| Crystal | Case | Functional | Remark | log₁₀ of the forward rate constant k_f (s⁻¹) at 200 °C | log₁₀ of the forward rate constant k_f (s⁻¹) at 300 °C | log₁₀ of the forward rate constant k_f (s⁻¹) at 400 °C |
|---|---|---|---|---|---|---|
| the reaction CH3CH(CH3)OH* → CH3C(CH3)OH* + H* on Mo(110) precovered with 1.8 CH2CHCHCH2 per nm² | 1.12 nm² cell | harmonic transition-state theory on rev-vdW-DF2 | this method missed its lab check on clean surfaces' barriers; the layer has a lower arrangement that the search missed; may be too fast, as any rise to the separated fragments isn't counted | 4.3 | 5.8 | 6.8 |
| reaction Ir(acac)3* → Ir(CH3C(O)CC(CH3)O)(acac)2* + H* on Ir(211) precovered with 1.1 acac per nm² | 1.82 nm² cell, acac: acetylacetonate | harmonic transition-state theory on r2SCAN+rVV10//rev-vdW-DF2 | the same calculation in rev-vdW-DF2 missed its lab check on clean surfaces' barriers; may be too fast, as any rise to the separated fragments isn't counted | 4.4 | 6.0 | 7.1 |
| reaction Rh(C2H4)2(acac)* → Rh(CH3C(O)CHC(CH2)O)(C2H4)2* + H* on Rh(111) precovered with 10.2 Si per nm² | 1.57 nm² cell, acac: acetylacetonate | harmonic transition-state theory on optB88-vdW//rev-vdW-DF2 | the same calculation in rev-vdW-DF2 missed its lab check on clean surfaces' barriers; the surface itself rearranges; a bond is so stretched that an adsorbate may be little more than its pieces; an adsorbed state may be short-lived; may be too fast, as any rise to the separated fragments isn't counted | 2.3 | 4.1 | 5.5 |
| Ru(C2H5)Cp(CO)2_ads → Ru(CH3CH)Cp(CO)2_ads + H_ads on Ru(0001) precovered with 5.0 nm⁻² C2H5 | surface cell area 1.59 nm² | harmonic transition-state theory on rev-vdW-DF2 | this method missed its lab check on clean surfaces' barriers; the layer rearranges into a higher form than its reference, and a lower one may exist; the search may have missed a lower arrangement of the layer; may be too fast, as any rise to the separated fragments isn't counted | 8.3 | 9.2 | 9.8 |
| dissociation step Al(CH3)2Cl(ad) → Al(CH3)Cl(ad) + CH3(ad) on Al/Ni-terminated NiAl(110) precovered with 22.4 × 10¹⁴ Ni atoms/cm² | surface cell area 0.94 nm² | harmonic transition-state theory on rev-vdW-DF2 | this method missed its lab check on clean surfaces' barriers; the surface itself rearranges; the program warned about an electronic state; the layer rearranges into a higher form than its reference, and a lower one may exist; may be too fast, as any rise to the separated fragments isn't counted | 11.7 | 11.9 | 12.0 |